Simulation summary

With LAK with a full core hole on r2SCAN geometries, we obtain for an O atom (neighbours Ga at 1.84 Å (which has 4 O), Zn at 1.99 Å (5 O), Zn at 2.05 Å (4 O), Zn at 2.11 Å (4 O)) in amorphous Ga-Zn oxide (Ga:Zn = 1:1) (defect-free, quenched sample 7, 1 eV broadening, energy scale calibrated to ZnO's measured peak) (remark: such values missed their lab check; a learned potential made the glass) an oxygen K-edge XAS onset (0.25 Mb cross-section threshold) of 532.23 eV, a center of mass of the O K-edge XAS spectrum between 528 and 548 eV of 538.69 eV, a 1st peak energy in O K-XANES (of 3 peaks) of 535.3 eV, an O K-edge photoabsorption peak location (no. 2 of 3) of 542.1 eV and an O K-edge XANES peak position (peak 3 of 3) of 546.2 eV. With r2SCAN+rVV10, we obtain for an unsupported (101) nanosheet comprising 6 cationic layers of t-ZrO2 (P42/nmc) (indexed on a 3.6 × 3.6 × 5.2 Å cell, with 2 H2O taken up on each face, doped with 1 Al for Zr and 1 interstitial H per 45 Å² cell, dopants in the outermost cation layer) (remark: not checked against measurements; sensitive to the arrangement of H; the k-mesh can miss a band edge) an ionization potential (IP) at the face nearest the dopants of 6.94 eV, an ionization energy at the surface far from the dopants of 6.65 eV, an electron affinity Eea of the film face nearer the dopant atoms of 2.56 eV, an E_vac − E_CBM at the far surface of 2.27 eV and a calculated bandgap (counting any surface states) of 4.4 eV.